Computed values

[r2SCAN on HSE06 geometries] wurtzite AlN [P63mc], B on Al's site next to B on Al's site, charge -1, spin 1/2, about C1 symmetry, nucleus: N with 1 B at 1.58 Å and 3 Al at 1.91 to 1.92 Å, 1.58 Å from the atom with the most spin (remark: this charge is never the stable one; in a test radical the isotropic part was over 25% off the all-electron value): ¹⁴N Fermi contact hyperfine constant = 16.5 MHz, axial part b of the ¹⁴N hyperfine interaction (A∥ = a_iso + 2b) = 2.08 MHz
[DFT-HSE06] h-BN [P63/mmc], C on N's site next to a vacancy of B, at the measured lattice, charge -1, spin 1/2, about C1 symmetry, nucleus: N with 3 B at 1.44 to 1.47 Å, 2.79 Å from the atom with the most spin (remark: a lower, rearranged state exists): ¹⁴N Fermi contact hyperfine constant = 0.69 MHz, axial part b of the ¹⁴N hyperfine interaction (A∥ = a_iso + 2b) = 1.54 MHz, e²Qq/h (¹⁴N) = -0.58 MHz, EFG asymmetry parameter η = 0.39, local spin population from Voronoi analysis = 0.028 electrons, s-orbital spin population in the atom's PAW sphere = 0.001 electrons
[r2SCAN on HSE06 geometries] wurtzite GaN [P6_3mc], iron–magnesium complex (Fe(Ga)–Mg(Ga)), charge 0, spin 2, about Cs symmetry, nucleus: N with 1 Fe at 1.93 Å and 3 Ga at 1.96 to 1.98 Å, 1.93 Å from the atom with the most spin (remark: in a test radical the isotropic part was over 25% off the all-electron value): ¹⁴N Fermi contact hyperfine constant = 6.96 MHz, axial part b of the ¹⁴N hyperfine interaction (A∥ = a_iso + 2b) = 1.37 MHz